compound  space group  case  functional  remark  result  experimental value
Ni2Si3V  P-4m2, No. 115  -  OFR2  -  density of states within about 0.4 eV of the Fermi energy 0.624 states/eV per atom  -
ordered CdSe0.5Te0.5  Cm, No. 8  (010) slab, 11.1 Å thick film  HISS  -  electron affinity 3.83 eV  -
Nb2Ta3Te4  Cm, No. 8  -  DFT-HSE06  -  theoretical E_gap 0.00 eV  -
4H-NbSe2  P-6m2  Zn substituting for Nb (site 2 of 3), 1 in 12  rVV10  -  density of states within about 0.4 eV of the Fermi energy 0.780 states/eV per atom  -
Al2As2InSb  P3m1, No. 156  selenium dopant on an arsenic site (SeAs) (site 3 of 4), sublattice concentration 1/12  DFT-r2SCAN  doubtful  ΔE_sub 0.49 eV  -
Au3Pt2Y3  P31m, No. 157  lutetium dopant on an yttrium site (LuY), sublattice concentration 1/9  DFT-HSE06  -  density of states within about 0.4 eV of the Fermi energy 0.462 states/eV per atom  -
lithium tungstate-I  -  -  PBE0  -  theoretical E_gap 7.56 eV  optical gap = 4.1 eV (direct-transition Tauc fit, Kubelka-Munk Tauc plot)
Se4TeV  -  antimony dopant on a selenium site (Sb(Se)) (site 2 of 2) in a sheet, sublattice concentration 1/24  DFT-PBEsol  doubtful  a-axis length 5.868 angstrom; lattice constant b 16.71 angstrom; height difference Δz between the highest and lowest atoms 4.237 angstrom; doped-site bond distance d_avg, averaged over the 3 nearest neighbours 2.831 angstrom  -
CCo4Fe2Ge2  I4/mmm, No. 139  (101) slab, 12.4 Å thick film  DFT-PBEsol  doubtful  surface energy γ 2.10 J/m2  -
ScBi2SbTe6  Pm  -  r²SCAN+rVV10  -  hole effective mass (harmonic mean over directions) 0.226 m_0  -
Bi2PtSr6  P-62m, No. 189  hafnium dopant on a strontium site (HfSr) (11-fold site), sublattice concentration 1/18  DFT-HSE06  -  ΔE_sub 2.38 eV  -
Au3Ba2Ge4Mg  P-4m2, No. 115  -  r²SCAN+D3(BJ)-ATM+SOC  -  density of states within about 0.4 eV of the Fermi energy 0.354 states/eV per atom  -
Sc2InN3  P4/nmm  (100) surface, 9.6 Å film  DFT-r2SCAN  doubtful: the gap is so narrow that the bands may be crossed or inverted  theoretical lowest direct band-gap energy E_dir 0.134 eV  -
ScRhCoIn  F-43m  (110) surface, 8.8 Å film  DFT-HSE06  -  density of states within about 0.2 eV of the Fermi energy 0.404 states/eV per atom  -
NaDySe2  R-3m  -  DFT-PBEsol  -  density of states within about 0.2 eV of the Fermi energy 1.502 states/eV per atom; mean carrier speed at the Fermi energy 0.461 10⁵ m/s; DOS spin polarization near EF -99.38 %; largest single-site spin moment (m_max) 4.799 μ_B  -
zinc bromide (ZnBr2)  -  neutral zinc antisite on the bromine site (ZnBr) in a sheet, cell size N_atoms = 36  DFT-HSE06  -  theoretical widest band gap in the vicinity of the Fermi level 1.828 eV; theoretical electronic gap between occupied and empty levels 1.361 eV; total spin moment per cell 1 μ_B; largest single-site spin moment (m_max) 0.138 μ_B  -
Ir4Zr3  R-3, No. 148  gold dopant on an iridium site (AuIr) (14-fold site), sublattice concentration 1/16  DFT-r2SCAN  -  ΔE_sub 0.04 eV  -
Ni2Sb2Y  P4/nmm, No. 129  -  DFT (LDA)  doubtful: it includes the strain energy of another functional's geometry  ΔHf -0.63 eV per atom  -
GaIS  Pmn21, No. 31  neutral vacant iodine site (VI), pure-element reservoirs, 36-atom supercell  vdW-DF2  doubtful: it includes the strain energy of another functional's geometry  formation energy 0.69 eV  -
Co2PtTi  P42/mmc, No. 131  -  DFT-r2SCAN  doubtful  density of states within about 0.4 eV of the Fermi energy 0.534 states/eV per atom; DOS spin polarization near EF -80.14 %; largest single-site spin moment (m_max) 1.341 μ_B  -
AsPdRu  F-43m, No. 216  germanium dopant on an arsenic site (GeAs), sublattice concentration 1/16  DFT-r2SCAN  -  a-axis length 5.746 angstrom; doped-site bond distance d_avg, averaged over the 8 nearest neighbours 2.496 angstrom; change in average atomic volume -0.010 %  -
CuZn6Zr2  P-3m1, No. 164  -  DFT-PBEsol  -  density of states within about 0.2 eV of the Fermi energy 0.562 states/eV per atom  -
NbPtSi  Pnma, No. 62  hafnium dopant on a niobium site (HfNb), sublattice concentration 1/8  vdW-DF2  -  ΔE_sub -0.85 eV  -
CV2  P-3m1, No. 164  bismuth dopant on a vanadium site (Bi(V)), with 16.7% bismuth  DFT-r2SCAN  -  density of states within about 0.4 eV of the Fermi energy 0.544 states/eV per atom  -